We ran r²SCAN+U+rVV10 on Cs2CuI6Mn (I4/mmm, No. 139) and found that its V/N is 37.7 Å3/atom.
When Mg5TiZn6 (Cmmm, No. 65) is calculated with r2SCAN, the V/N is 16.8 Å3/atom.